PBE gives Ga5As3Sb2 (R3m) (+1% biaxial strain in the (0001) plane, other dimensions held) a nearest-neighbor distance averaged over all atoms of 2.540 Å, a shortest As–X distance (X in the first shell) of 2.492 Å and a longest As–neighbour distance in the first coordination sphere of 2.571 Å.
PBE+D3(BJ) predicts that W₃SnSSe₇ (P3m1, #156) (-1.6% biaxial strain parallel to (0001)) has an a of 3.249 Å, a lattice parameter c of 26.30 Å, a theoretical density of 8.668 g/cc, a nearest-neighbor distance averaged over all atoms of 2.578 Å, a shortest Sn–X distance (X in the first shell) of 2.794 Å and a longest Sn–neighbour distance in the first coordination sphere of 2.797 Å.
PBEsol gives Sn4GeSi7 (Cm) a volume of 24.6 Å3/atom.
PET-MAD-S 1.6 (machine-learned potential) predicts that TiSi2O6 (C2) (+1.5% biaxial strain in the (001) plane) has a ΔE vs. the undeformed cell of 1.340 meV/atom and a mean in-plane stress σ_∥ (positive = tensile) of 0.989 GPa.